Simulation summary

Calculations on the reaction Zr* + 4 F* + 2 PMe3(g) → Zr vacancy + ZrF4(PMe3)2(g) at a top Zr atom (originally bonded to 6 F; already out on the surface, 6.4 Å from its lattice site) on fluorinated (-111)-oriented slab of monoclinic ZrO₂ with 18.0 × 10¹⁴ fluorine atoms per cm² (1.33 nm² cell of a rebuilt version of the surface) with r2SCAN+rVV10 (remark: not checked against measurements; the surface has many rebuilt forms, and lower ones may exist; the surface is metastable, as it has a lower form) yield an overall reaction energy per atom removed of 0.87 eV.
Calculations on the reaction Sc* + 3 F* + 3 Hdmae(g) → Sc vacancy + Sc(dmae)3(g) + 3 HF(g) (dmae = 2-dimethylaminoethoxide) at a top Sc atom (originally bonded to 5 F) on five-coordinate site of ScF₃(100) (1.62 nm² slab cell) with r2SCAN+rVV10 (remark: this method missed its lab check on which materials etch; includes a rearrangement of the surface; the vacancy's form may be peculiar to r2SCAN+rVV10) yield an overall reaction energy per atom removed of 5.28 eV.
Calculations on the reaction Sn* + 4 F* + 3 H(Me2amd)(g) → Sn vacancy + SnF(Me2amd)3(g) + 3 HF(g) (Me2amd = N,N'-dimethylacetamidinate) at a top Sn atom (originally bonded to 5 O and 1 F) on fluorinated rutile SnO₂ (110) facet with 9.3 × 10¹⁴ F atoms/cm² (1.29 nm² slab cell) with HSE06-D3(BJ)//r2SCAN+rVV10 (remark: r2SCAN+rVV10 missed its lab check on which materials etch; sensitive to the slab's thickness) yield an overall reaction energy per atom removed of 5.56 eV.
With HSE06-D3(BJ)//r2SCAN+rVV10, we obtain for the reaction Y* + 3 F* + 3 H2(g) → Y vacancy + YH3(g) + 3 HF(g) at a top Y atom (originally bonded to 3 O and 3 F) on fluorinated bixbyite Y2O3(111), with 3.1 F per nm² (1.94 nm² cell) (remark: r2SCAN+rVV10 missed its lab check on which materials etch) an overall reaction energy per atom removed of 15.50 eV.
Calculations on the reaction Zr* + 4 F* + H2(g) → Zr vacancy + ZrHF3(g) + HF(g) at a top Zr atom (originally bonded to 6 F) on β-ZrF₄ (-111) surface (1.80 nm² slab cell) with HSE06-D3(BJ)//r2SCAN+rVV10 (remark: r2SCAN+rVV10 missed its lab check on which materials etch) yield an overall reaction energy per atom removed of 4.48 eV.
Calculations on the reaction Ga* + 3 HCl(g) + 2 CH3CN(g) → Ga vacancy holding 3 H + GaCl3(CH3CN)2(g) at a top Ga atom (originally bonded to 3 O) on bare (010) surface of β-Ga₂O₃ (1.37 nm² slab cell) with HSE06-D3(BJ)//r2SCAN+rVV10 (remark: not checked against measurements; the surface is metastable, as it has a lower form) yield an overall reaction energy per atom removed of -5.12 eV.